Simulation summary

PBEsol run on Al1 O6 Y3 in #148, at 9 GPa finished: volume = 12.3 Å³ per atom
PET-OMAD-S (machine-learned potential) run on Mg2Pb3S4Se in Imm2 finished: volume = 30.1 Å³ per atom